MoCrSi2 (P21), biaxially strained by -0.8% in the (100) plane by DFT-PBEsol → density of states within about 0.2 eV of the Fermi level 0.877 states/eV per atom, energy relative to the unstrained cell 2.364 meV/atom, mean in-plane stress, positive in tension -3.673 GPa
RuNi (P4/mmm) by DFT (LDA) → density of states within about 0.2 eV of the Fermi level 1.332 states/eV per atom, mean Fermi velocity 3.848 10⁵ m/s
Co3Cu3Sn2 (R3m) by DFT-PBE → density of states within about 0.2 eV of the Fermi level 1.053 states/eV per atom, spin polarisation near the Fermi level -60.57 %, largest spin moment on one atom 1.514 μB
Ti3PtSi4 (Pm), +0.8% biaxial strain in the (001) plane by DFT-PBEsol → density of states within about 0.2 eV of the Fermi level 0.652 states/eV per atom, energy relative to the unstrained cell 0.991 meV/atom, mean in-plane stress, positive in tension 1.475 GPa
YRe2SiC (Cmcm), under uniaxial strain of +0.75% in the [100] direction by DFT-PBEsol → density of states within about 0.2 eV of the Fermi level 0.431 states/eV per atom, energy relative to the unstrained cell 0.332 meV/atom, uniaxial stress, positive in tension 1.387 GPa
ZrNbCN (P4/mmm), biaxially strained by +0.5% in the (001) plane by r2SCAN+rVV10 → density of states within about 0.2 eV of the Fermi level 0.351 states/eV per atom, mean Fermi velocity 8.120 10⁵ m/s
Ti3V2CN4 (R3m), at 12 GPa by DFT-r2SCAN → density of states within about 0.2 eV of the Fermi level 0.451 states/eV per atom
TaW2Mo2C5 (P3m1), P = 6 GPa by WC → density of states within about 0.2 eV of the Fermi level 0.281 states/eV per atom
CuPdNiGa (F-43m), P = 10 GPa by optB88-vdW → density of states within about 0.2 eV of the Fermi level 0.506 states/eV per atom, mean Fermi velocity 5.880 10⁵ m/s
ZrTe2 (P-3m1), biaxially strained by +1.5% in the (0001) plane by DFT-r2SCAN → density of states within about 0.2 eV of the Fermi level 0.243 states/eV per atom, mean Fermi velocity 4.669 10⁵ m/s
face-centered tetragonal In by DFT (LDA) → density of states within about 0.2 eV of the Fermi level 0.464 states/eV per atom, mean Fermi velocity 14.11 10⁵ m/s
RhPd (P4/mmm) by revPBE → density of states within about 0.2 eV of the Fermi level 1.750 states/eV per atom, mean Fermi velocity 3.547 10⁵ m/s
CoCuAl2 (R3m) by AM05 → density of states within about 0.2 eV of the Fermi level 0.796 states/eV per atom, spin polarisation near the Fermi level -48.10 %, largest spin moment on one atom 0.965 μB
WMo4 (Fmmm), +3.6% shear deformation between [001] and [010] by rev-vdW-DF2 → density of states within about 0.2 eV of the Fermi level 0.606 states/eV per atom
Ta6GaPb (Pm-3) by DFT-PBE → density of states within about 0.2 eV of the Fermi level 1.398 states/eV per atom
ZrSnTe4, two-dimensional crystal by r2SCAN+D3(BJ) → density of states within about 0.2 eV of the Fermi level 0.250 states/eV per atom
C15 ZrIr2 by DFT-PBE → density of states within about 0.2 eV of the Fermi level 0.964 states/eV per atom
PtSi (P213), on the lattice of NiSi by DFT-PBEsol (remark: doubtful) → density of states within about 0.2 eV of the Fermi level 0.211 states/eV per atom
Sb4S3Te3 (Immm) by revPBE+D3(BJ) → density of states within about 0.2 eV of the Fermi level 0.599 states/eV per atom
TaTe2, sheet, on the lattice of PtTe2 by DFT-PBEsol → density of states within about 0.2 eV of the Fermi level 0.796 states/eV per atom
MoReS2Se2 (P-6m2) by DFT-PBE → density of states within about 0.2 eV of the Fermi level 0.381 states/eV per atom
MoRu (P-6m2) by DFT-PBE → density of states within about 0.2 eV of the Fermi level 0.925 states/eV per atom, mean Fermi velocity 4.935 10⁵ m/s, energy relative to the P-3m1 structure -53.23 meV/atom
GeSi3C3Sn (Pmm2), under uniaxial strain of +1.5% in the [100] direction by PBE+D3(BJ) → density of states within about 0.2 eV of the Fermi level 0.150 states/eV per atom
AgSn2 (I4/mmm) by revPBE → density of states within about 0.2 eV of the Fermi level 0.391 states/eV per atom, mean Fermi velocity 9.985 10⁵ m/s
Heusler LiAg2In (Fm-3m), +1% uniaxial strain along [111] by RPBE → density of states within about 0.2 eV of the Fermi level 0.281 states/eV per atom, mean Fermi velocity 12.35 10⁵ m/s
Pb2HfNbO6 (Fm-3m) by DFT-PBEsol → density of states within about 0.2 eV of the Fermi level 0.414 states/eV per atom
TaNb3C4 (C2/m), P = 1.5 GPa by DFT-PBE → density of states within about 0.2 eV of the Fermi level 0.360 states/eV per atom
WC-type WN by DFT-PBEsol → density of states within about 0.2 eV of the Fermi level 0.503 states/eV per atom, mean Fermi velocity 7.194 10⁵ m/s
GeNiSi (F-43m) by WC → density of states within about 0.2 eV of the Fermi level 0.332 states/eV per atom, mean Fermi velocity 7.501 10⁵ m/s
Sn2GeSi (R3m), +2.4% axial strain along [11-20] at fixed cross-section by DFT-PBE → density of states within about 0.2 eV of the Fermi level 0.191 states/eV per atom, mean Fermi velocity 4.862 10⁵ m/s, energy relative to the unstrained cell 3.360 meV/atom, uniaxial stress, positive in tension 1.679 GPa
Cu3FeSb2 (P4mm) by DFT-PBE → density of states within about 0.2 eV of the Fermi level 0.556 states/eV per atom, spin polarisation near the Fermi level -40.50 %, largest spin moment on one atom 2.618 μB
cubic perovskite BaMoO3 (Pm-3m) by vdW-DF-C09 (remark: doubtful: the k-mesh, or the interpolation on it, may be too coarse) → density of states within about 0.2 eV of the Fermi level 0.375 states/eV per atom